DFT results

* trigonal C6HfTa5 in P-3m1, #164, neutral C vacancy defect (site 2 of 3), 48-atom simulation cell: r2SCAN average DOS within approximately ±0.4 eV of the Fermi level 0.292 states/eV per atom
* B2 FeSi: optB88-vdW average DOS within approximately ±0.4 eV of the Fermi level 0.487 states/eV per atom
* rhombohedral PtTe in R-3m, #166, substitutional Mg impurity at the Pt site, doped with 3.85% magnesium: rVV10 (remark: doubtful: the k-mesh, or the interpolation on it, may be too coarse) average DOS within approximately ±0.4 eV of the Fermi level 0.510 states/eV per atom
* tetragonal Pt5SbSn in P4/mmm, #123, substitutional In impurity at the Sb site, 1 of 4 replaced: HSE06 average DOS within approximately ±0.4 eV of the Fermi level 0.236 states/eV per atom
* hexagonal As3MgRh6Si in P-6m2, #187: HSE06 average DOS within approximately ±0.4 eV of the Fermi level 0.318 states/eV per atom, shear modulus (VRH average) 74.81 GPa, isotropic Young's modulus in the Voigt–Reuss–Hill (VRH) scheme 200.6 GPa, C11 333.8 GPa, C12 150.4 GPa, C13 162.9 GPa
* orthorhombic Cr5Pt3 in Cmmm, #65: PBEsol (remark: doubtful) average DOS within approximately ±0.4 eV of the Fermi level 0.858 states/eV per atom, spin polarisation near the Fermi level 8.33 %, max. atomic spin moment m_s 2.274 Bohr magnetons
* tetragonal Ge2Lu2Mg in P4/mbm, #127, substitutional Si impurity at the Ge site, 1 of 12 replaced: r2SCAN average DOS within approximately ±0.4 eV of the Fermi level 0.252 states/eV per atom
* trigonal K3O9PbTa2 in P-3m1, #164, neutral O vacancy defect (next to 2 Ta), 30-atom simulation cell: PBEsol average DOS within approximately ±0.4 eV of the Fermi level 0.001 states/eV per atom
* MgScNi4 in F-43m: N12-SX average DOS within approximately ±0.4 eV of the Fermi level 0.439 states/eV per atom
* tetragonal As4Au4Bi3Pd4SbSr4 in I4mm, #107: v2-sregTM average DOS within approximately ±0.4 eV of the Fermi level 0.433 states/eV per atom
* CaPd2NiGa4 in R-3m, Pt substituting for Pd, 1 in 8: vdW-DF2 average DOS within approximately ±0.4 eV of the Fermi level 0.387 states/eV per atom
* trigonal Co7Rh5 in P3m1, #156, substitutional Ag impurity at the Rh site (site 4 of 5), doped with 20% silver: HISS (remark: doubtful: the run may have ended in a false, metastable or unconverged electronic or spin state) average DOS within approximately ±0.4 eV of the Fermi level 0.381 states/eV per atom, spin polarisation near the Fermi level -32.13 %, net spin magnetic moment per cell 18.36 Bohr magnetons